First-principles data

intermediate of the gas-phase ligand exchange Ta((CH3)3CN)(N(CH3)2)3 + SiH2I2 → Ta((CH3)3CN)(N(CH3)2)2I + SiH2IN(CH3)2, singlet, with both the reactant and the product bonds by PBE0-D3(BJ)//ωB97X-D3(BJ) (remark: not checked against measurements) → relative enthalpy ΔH at 298 K (isolated reactants taken as zero) -41.9 kJ mol⁻¹